an O vacancy near the interface of Al₂O₃/SiO₂ on Si(001) (2.2 Å into the amorphous SiO2 from interface 3, the second interface of SiO2 with Al2O3, at a site bonded to 1 Al + 1 Si) was studied in HSE06 (remark: one site in one model; this method missed its lab check), where its a_iso (29Si, atom with the most spin, q = +1) equals -1053.7 MHz.
interstitial C near the interface of SiO2 on 4H-SiC(1-100) (0.9 Å into the 4H-SiC from interface 1, bonded to 3 C at charge +2, bonded to 3 C + 1 Si at charge -2) was studied in HSE06 (remark: one site in one model; the defect moves or rebonds away from this site; this method missed its lab check), where its a_iso (29Si, atom with the most spin, q = +1) equals -995.3 MHz.
a Si vacancy with added H near the interface of SiO2 on Si(001) (model 2) (2.7 Å into the Si from interface 1) was studied in HSE06 (remark: one site in one model; this method missed its lab check), where its a_iso (29Si, atom with the most spin, q = 0) equals -214.9 MHz.
Within HSE06, substitutional Si on the C site near the Al₂O₃/4H-SiC(0001) interface (0.5 Å into the 4H-SiC from interface 2, the C face, (000-1), of 4H-SiC against Al2O3, at a site bonded to 1 O + 3 Si) (remark: one site in one model; this method missed its lab check) is found to have an a_iso (29Si, atom with the most spin, q = +2) of 6.7 MHz.
A Si dangling bond (backed by three Si, a centre of the Pb family) with N in place of the Si near the interface of Si(001) surface covered with Si₂N₂O (0.9 Å into the Si from interface 1) was studied in HSE06 (remark: one site in one model; this method missed its lab check), where its a_iso (29Si, atom with the most spin, q = -1) equals -300.8 MHz.
Within HSE06, an N vacancy near the interface of SiO2 on Si3N4 (model 2) (1.2 Å into the amorphous Si3N4 from interface 2, at a site bonded to 3 Si) (remark: one site in one model; this method missed its lab check) is found to have an a_iso (29Si, atom with the most spin, q = 0) of -628.1 MHz.